Q: What does r2SCAN+rVV10//rev-vdW-DF2 give for the reaction Mo(PhEt)2* + O* → Mo(cyclo[C(CHCH3)CHCHCHCHCH])(PhEt)* + OH* on Mo(110) (PhEt: ethylbenzene) (remark: the same calculation in rev-vdW-DF2 missed its lab check)?
A: The activation barrier with respect to the separately adsorbed reactants is 1.37 eV.

Task: estimate the RPBE//rev-vdW-DF2 result for the reaction Ru(EtCp)(dmpd)* + O* → Ru(CH3C(CH2)CC(CH2)CH3)(EtCp)* + OH* on Ru(10-11) (dmpd: 2,4-dimethylpentadienyl).
Answer: activation barrier with respect to the separately adsorbed reactants 1.68 eV

Q: What does rev-vdW-DF2 give for the reaction hfac* + HCOOH* → Hhfac* + HCOO* on Rh(211) (Hhfac: hexafluoroacetylacetone (enol), hfac: hexafluoroacetylacetonate) (remark: this method missed its lab check)?
A: The activation barrier with respect to the separately adsorbed reactants is 0.12 eV.

Q: What does RPBE//rev-vdW-DF2 give for the reaction IrCp(CO)2* + O* → Ir(CO)2* + cyclo[CH(O)CHCHCHCH]* on Ir(111) (remark: the saddle is only one stage's, and another may be higher; DFT didn't follow the whole path)?
A: The activation barrier with respect to the separately adsorbed reactants is 1.31 eV.